Computed values

W on Ga's site with added H near the interface of amorphous SiO2 on amorphous InGaZnO4 (model 2), 2.5 Å into the amorphous InGaZnO4 from interface 1 by r²SCAN (remark: one site in one model; shallow levels aren't counted; the passivant doesn't stay bonded at the defect; includes a wider rearrangement of the stack; its depth differs with its charge) → most stable charge state over the full E_F range of the a-InGaZnO4 bandgap 4 e